1. Ba2Zn2SnAs4 in C2/m: r2SCAN+rVV10 solar absorptance of an opaque sample 54 %, T_lum (film thickness 10 nm) 33 %, width of the hyperbolic frequency range 0.00 eV, average interband contribution to Im(ε) in the 800–2500 nm range 18
2. ScNaCs2H6 in Fm-3m: hybrid DFT (HSE06) calculated band gap 4.22 eV
3. SnZn2Ca3 in Cmmm: DFT (r2SCAN) C11 76.6 GPa, C12 4.6 GPa, C13 35.3 GPa, C22 74.9 GPa, C23 31.6 GPa, C33 47.4 GPa
4. V13BaO18 in P1: hybrid DFT (HSE06) magnitude of the largest V magnetic moment within atomic spheres 2.02 μ_B
5. V2SiC in P6_3/mmc: DFT (r2SCAN) optical dielectric constant (real part, 633 nm) 0.93, imaginary part of the dielectric function at 633 nm 19
6. Cs3Sc2CrSe6 in C2/m: r2SCAN+rVV10 centre of gravity of the occupied Se 4p states with respect to the top of the valence band -2.01 eV
7. Ca3P in Pnma: r2SCAN+rVV10 electron occupation of the 3p subshell per phosphorus atom 4.9, band center ε_3p − EF of occupied P states -2.83 eV
8. Ir2CdF12 in C2/c: DFT (r2SCAN) average volume per atom 14.1 Å^3/atom
9. V2CP MAX phase in P63/mmc: DFT (r2SCAN) electron occupation of the 3d subshell per vanadium atom 3.9, band center ε_3d − EF of occupied V states -3.23 eV, electron occupation of the 2p subshell per carbon atom 3.3, band center ε_2p − EF of occupied C states -4.71 eV, electron occupation of the 3p subshell per phosphorus atom 3.6, band center ε_3p − EF of occupied P states -4.53 eV
10. Sn2Sc6O in Fm-3m: DFT (r2SCAN) absorptive part of the interband relative permittivity at 0.5 eV 52, absorptive part of the interband relative permittivity at 0.75 eV 52, absorptive part of the interband relative permittivity at 1 eV 25, absorptive part of the interband relative permittivity at 1.25 eV 22, absorptive part of the interband relative permittivity at 1.5 eV 10, absorptive part of the interband relative permittivity at 2 eV 11
11. IrInMg2O6 in R3: r2SCAN shifted to the HSE06 gap long-wavelength limit of the optical refractive index n∞ 2.58, high-frequency dielectric constant 6.63, refractive index at 589 nm 1.73, birefringence in the long-wavelength limit 0.238, double refraction for 589 nm light 1.308, energy at which direct absorption first reaches 1 per micrometre 1.55 eV
12. ULaO2I2 in P4mm: r2SCAN+rVV10 distance between the nearest uranium and oxygen atoms 2.37 angstrom, distance between the nearest lanthanum and oxygen atoms 2.38 angstrom, distance between the nearest uranium and iodine atoms 3.41 angstrom, distance between the nearest lanthanum and iodine atoms 3.45 angstrom
13. MgSc2S4 in Pnma: DFT (r2SCAN) effective hole mass parallel to a 0.36 m_0, hole effective mass along the b axis 0.75 m_0, c-axis hole effective mass 1.2 m_0
14. ZnIrRh14 in Amm2: DFT (r2SCAN) mean net atomic charge of Rh from Bader analysis -0.02 e, mean net atomic charge of Ir from Bader analysis -0.27 e, mean net atomic charge of Zn from Bader analysis 0.59 e
15. RbBe2P3O10 in C2/c: DFT (r2SCAN) m* of holes at 8° from the c-axis 19 m_0, hole effective mass along the b axis 25 m_0
16. BiNaCs2 in P6_3/mmc: r2SCAN+rVV10 average volume per atom 46.5 Å^3/atom